Simulation summary

## orthorhombic Cu1 Hf1 Ni2 (Pmmn, No. 59)
DFT (r2SCAN) results
absorption of a small sphere in water (400 to 700 nm): 14 μm²/μm³
absorption of a small sphere in water (700 to 1350 nm): 4.7 μm²/μm³

## tetragonal Cu1 O6 Rh1 Sr2 (I4/m, No. 87)
DFT (r2SCAN) results
absorption of a small sphere in water (400 to 700 nm): 22 μm²/μm³
absorption of a small sphere in water (700 to 1350 nm): 9.2 μm²/μm³

## Sc2PtCuAl4 (Amm2)
DFT (r2SCAN) results
absorption of a small sphere in water (400 to 700 nm): 16 μm²/μm³
absorption of a small sphere in water (700 to 1350 nm): 4.0 μm²/μm³

## orthorhombic Cu2 Ga1 Pd3 (Cmmm, No. 65)
DFT (r2SCAN) results
absorption of a small sphere in water (400 to 700 nm): 21 μm²/μm³
absorption of a small sphere in water (700 to 1350 nm): 5.2 μm²/μm³

## Ti4InGaC2 (P-6m2)
DFT (r2SCAN) results
absorption of a small sphere in water (400 to 700 nm): 13 μm²/μm³
absorption of a small sphere in water (700 to 1350 nm): 5.3 μm²/μm³

## tetragonal Ag1 Ge4 La2 Zn3 (P-4m2, No. 115)
DFT (r2SCAN) results
absorption of a small sphere in water (400 to 700 nm): 12 μm²/μm³
absorption of a small sphere in water (700 to 1350 nm): 4.4 μm²/μm³

## cubic P1 Rh2 (Fm-3m, No. 225)
DFT (r2SCAN) results
absorption of a small sphere in water (400 to 700 nm): 20 μm²/μm³
absorption of a small sphere in water (700 to 1350 nm): 7.5 μm²/μm³

## tetragonal Hf1 Ir5 Sc4 (P4/mmm, No. 123)
DFT (r2SCAN) results
absorption of a small sphere in water (400 to 700 nm): 20 μm²/μm³
absorption of a small sphere in water (700 to 1350 nm): 3.7 μm²/μm³

## orthorhombic Cu3 Ga1 La2 (Pmm2, No. 25)
DFT (r2SCAN) results
absorption of a small sphere in water (400 to 700 nm): 26 μm²/μm³
absorption of a small sphere in water (700 to 1350 nm): 4.4 μm²/μm³

## Sr2Au3Zn4In (P-4m2)
DFT (r2SCAN) results
absorption of a small sphere in water (400 to 700 nm): 23 μm²/μm³
absorption of a small sphere in water (700 to 1350 nm): 4.1 μm²/μm³

## orthorhombic Ge2 Ni1 Tm1 (Cmcm, No. 63)
DFT (r2SCAN) results
absorption of a small sphere in water (400 to 700 nm): 15 μm²/μm³
absorption of a small sphere in water (700 to 1350 nm): 6.8 μm²/μm³

## Sr4Mg3Pd2 (C2/m)
DFT (r2SCAN) results
absorption of a small sphere in water (400 to 700 nm): 45 μm²/μm³
absorption of a small sphere in water (700 to 1350 nm): 5.8 μm²/μm³

## hexagonal P4 Pd1 Ru6 (P-6m2, No. 187)
DFT (r2SCAN) results
absorption of a small sphere in water (400 to 700 nm): 13 μm²/μm³
absorption of a small sphere in water (700 to 1350 nm): 4.8 μm²/μm³

## tetragonal Ac2 Ga1 Pt3 Si4 (P-4m2, No. 115)
DFT (r2SCAN) results
absorption of a small sphere in water (400 to 700 nm): 17 μm²/μm³
absorption of a small sphere in water (700 to 1350 nm): 7.3 μm²/μm³

## orthorhombic Al1 Ca1 Cu1 (Pnma, No. 62)
DFT (r2SCAN) results
absorption of a small sphere in water (400 to 700 nm): 18 μm²/μm³
absorption of a small sphere in water (700 to 1350 nm): 3.9 μm²/μm³

## tetragonal Al8 Sc1 (I4/mmm, No. 139)
DFT (r2SCAN) results
absorption of a small sphere in water (400 to 700 nm): 6.2 μm²/μm³
absorption of a small sphere in water (700 to 1350 nm): 1.7 μm²/μm³